Computed values

Task: estimate the r2SCAN meta-GGA result for tetragonal AlSb3Ti2 (P-4m2, No. 115).
Answer: crystal density 6.632 g/cm³, ⟨dNN⟩ 2.827 Å, lattice constant a 3.826 Å, cell parameter along the c axis 8.348 Å and mean bond length between the Ti site and its 9 nearest neighbours 2.902 Å